According to LDA, MgCd3S3Se (space group Pm) has a calculated band gap of 1.30 eV. At the PBEsol level, MgCd6Se5Te2 (space group R3m) (remark: doubtful: the gap is so narrow that the bands may be crossed or inverted) shows a calculated band gap of 0.06 eV.